Calculated properties

* WIr₃O₈ (space group Cmmm), O-site As (site 1 of 3), 1 out of 16: GGA-PBEsol (remark: doubtful: it includes the strain energy of another functional's geometry) substitution energy 3.48 eV
* Li4Au2GaPb (space group R3m), Sn substituting for Pb, 1 in 4: RPBE+D3 (remark: doubtful: it includes the strain energy of another functional's geometry) substitution energy -0.43 eV
* palladium, substitutional Pt, 1 out of 27: r²SCAN substitution energy -0.13 eV
* In2GaAl3N6 (space group P3m1), Se substituting for N (site 6 of 6), 1 in 18: r2SCAN+D3(BJ)-ATM (remark: doubtful: it includes the strain energy of another functional's geometry) substitution energy 2.42 eV
* CsCl-type nickel monoaluminide, Al-site Li, 1 out of 16: PET-OMAD-S (machine-learned potential) substitution energy 0.83 eV
* ordered CdSe₀.₅Te₀.₅ (space group P3m1), Se-site S, 1 out of 9: MACE-MPA-0 (machine-learned potential) substitution energy 0.11 eV
* rock-salt titanium monocarbide (space group Fm3̄m), Ti-site Mn, 1 out of 16: GGA-PBEsol substitution energy 2.60 eV
* TiNbInC (space group P-6m2), B substituting for C, 1 in 8: GGA-PBE substitution energy 0.73 eV